Calculated properties

compound  symmetry  functional  elastic modulus C44 [GPa]
Ga4 S2 Se1 Te1  #156  PET-OMAD-S+D3(BJ) (machine-learned potential)  11.67